DFT results

Compound; Symmetry; Functional; Average electron effective mass [m₀]
trigonal TlSnGaF6; P3; GGA-PBEsol; 0.72